DFT results

Calculations on monoclinic AuInNi4 (space group C2/m, No. 12) (at 2.5 GPa) with r²SCAN yield a calculated band gap of 0.00 eV. With rev-vdW-DF2, we obtain for orthorhombic Ge4Sc2Y (space group Immm, No. 71) a calculated band gap of 0.00 eV. Calculations on tetragonal Co2FeNPt (space group P4/mmm, No. 123) with rMS-RPBEl yield a calculated band gap of 0.00 eV. Calculations on monoclinic Cs2ZnI4 (cesium tetraiodozincate) (space group P21/m, No. 11) with HSE yield a calculated band gap of 4.21 eV. Calculations on In7Te10 (space group R32) (at 1.5 GPa) with evGW0@PBEsol yield a calculated band gap of 1.74 eV. With GGA-PBEsol, we obtain for tetragonal CsO4Rb2Re (space group P-42c, No. 112) a calculated band gap of 1.95 eV. Calculations on tetragonal CIn2S (space group I-42d, No. 122) (+3% uniaxial strain along [110]) with GGA-PBEsol yield a calculated band gap of 0.52 eV. Calculations on triclinic C18H10Cl2O2Te2 (space group P-1, No. 2) with r2SCANh yield a calculated band gap of 1.48 eV. With HSE, we obtain for orthorhombic Ge3SSe2 (space group Amm2, No. 38) a calculated band gap of 0.00 eV. Calculations on an atomically thin sheet of MoReSe4 with r2SCAN+SOC yield a calculated band gap of 0.00 eV. With HSE, we obtain for rhombohedral Al3In4P6Sb (space group R3m, No. 160) (on the lattice of In4Al3As6Sb) a calculated band gap of 0.69 eV. Calculations on orthorhombic B3Ba2N6NaSr2 (space group Fmmm, No. 69) (on the lattice of NaSr2Pb2B3N6) with HSE12 yield a calculated band gap of 3.59 eV.